First-principles data

| Compound | Symmetry | Case | Theory | Remark | ⁷³Ge A-tensor principal component with the smallest absolute value [MHz] | ⁷³Ge principal hyperfine coupling constant of intermediate magnitude [MHz] | ⁷³Ge A-tensor eigenvalue of largest magnitude [MHz] |
|---|---|---|---|---|---|---|---|
| Ge | - | substitutional Ta impurity (Ta$_{\mathrm{Ge}}$), at the measured lattice, charge -1, spin 1, about Td symmetry, nucleus: Ge with 4 Ge at 2.44 to 2.45 Å, 4.03 Å from the atom with the most spin, mean of 12 alike | HSE06 hybrid DFT | the isotropic part lacks core polarization | -10.6 | -10.6 | -11.4 |
| α-quartz GeO$_{2}$ | P3$_{1}$21, No. 152 | Al–F defect pair (Al$_{\mathrm{Ge}}$–F$_{\mathrm{O}}$), charge +1, spin 1/2, about C1 symmetry, nucleus: Ge with 4 O at 1.73 to 1.75 Å, 4.03 Å from the atom with the most spin | HSE06 hybrid DFT | HSE06, which gave the structure, may spread the hole too far; the isotropic part lacks core polarization | 2.58 | 2.81 | 2.89 |
| zinc-blende Si$_{0.5}$Ge$_{0.5}$ | - | interstitial Zn (Zn$_{\mathrm{i}}$), an ordered alloy, charge +1, spin 1/2, about Td symmetry, nucleus: Ge with 4 Si at 2.40 to 2.47 Å and 1 Zn at 2.83 Å, 2.83 Å from the atom with the most spin, mean of 6 alike | HSE06 hybrid DFT | the isotropic part lacks core polarization | -12.6 | -13.0 | -13.8 |